Calculated properties

Within r²SCAN with HSE06 band edges, a PtIn2/GaSb(001) Schottky junction (remark: this method failed its lab check) is found to have an n-type SBH of 0.31 eV and a p-type SBH of 0.23 eV. Within r²SCAN with HSE06 band edges, a RuAl/GaAs(110) Schottky junction (remark: this method failed a lab check: a barrier's change between two contacts on one III–V crystal; this method failed a lab check: a barrier's change between two nitrides or other such compounds on Si or Ge) is found to have an n-type SBH of 0.91 eV and a p-type SBH of 0.31 eV. Within r²SCAN+rVV10 with HSE06 band edges, Mo(111) [Im-3m] on SrUO4(01-12) [R-3m] (remark: this method failed a lab check: a barrier's change between two metals on one substrate) is found to have an n-type SBH of 0.54 eV and a p-type SBH of 2.83 eV. AuZn(100) [Pm-3m] on SiB3(100) [Imma] was studied in r²SCAN+rVV10 with HSE06 band edges (remark: this method failed a lab check: a barrier's change between two metals on one substrate), where its n-type SBH equals 1.56 eV and its p-type SBH equals 0.63 eV.